Computed values

According to vdW-DF-C09, Al2NP [#160] (biaxially strained by -3.6% in the (0001) plane) has an energy relative to the unstrained cell of 24.88 meV/atom and a mean in-plane stress, positive in tension of -7.074 GPa.
At the LDA level, orthorhombic HgO ([100], [001] shear strain component = +1.12%) shows an energy relative to the unstrained cell of 0.057 meV/atom and a shear stress of 0.106 GPa.
According to PET-OMat-S (machine-learned potential), zinc-blende InSb [F-43m] (+3% biaxial strain in the (111) plane) has an energy relative to the unstrained cell of 14.23 meV/atom and a mean in-plane stress, positive in tension of 2.083 GPa.
According to PBEsol, CsRbH2S2 [#6] (biaxially strained by -0.75% in the (100) plane) has an energy relative to the unstrained cell of 0.181 meV/atom and a mean in-plane stress, positive in tension of -0.140 GPa.
At the PET-OMAD-S (machine-learned potential) level, Ta8Al [#139] (biaxially strained by +1% in the (001) plane) shows an energy relative to the unstrained cell of 1.631 meV/atom and a mean in-plane stress, positive in tension of 1.429 GPa.
According to SevenNet-l3i5 (machine-learned potential), La2InGa3Al4 [#38] (uniaxial [001] strain of -1.6%) has an energy relative to the unstrained cell of 0.918 meV/atom and a uniaxial stress, positive in tension of -0.845 GPa.
At the GAM level, chalcopyrite MgSiN2 (uniaxial [110] strain of +1.5%) shows an energy relative to the unstrained cell of 1.500 meV/atom and a uniaxial stress, positive in tension of 3.097 GPa.
According to r2SCAN, HfSiO4 [#141] (biaxially strained by -1% in the (100) plane) has an energy relative to the unstrained cell of 3.969 meV/atom and a mean in-plane stress, positive in tension of -6.016 GPa.